r2SCAN meta-GGA gives intermetallic Hf2Au2In (space group P4_2/mnm) an average Hf Bader charge of 1.69 e, an average Au Bader charge of -1.65 e and an average In Bader charge of -0.09 e.
r2SCAN+U predicts that LiGdUF8 (space group I-4) has an average Li Bader charge of 0.92 e, an average Gd Bader charge of 2.36 e, an average U Bader charge of 2.92 e and an average F Bader charge of -0.78 e.